formula; system; functional; ECN(Eu); average bond distance of Eu to its bonded neighbors [Å]; ECN(Hf); average bond distance of Hf to its bonded neighbors [Å]; ECN(O); average bond distance of O to its bonded neighbors [Å]
europium-doped HfO2, antipolar orthorhombic phase (Pbca), 12.5% of cation sites doped, 3.12% of oxygen sites vacant as compensation; stress-free, one quasi-random Hf28Eu4O62 cell; r2SCAN+rVV10; 6.8; 2.326; 6.6; 2.127; 3.3; 2.139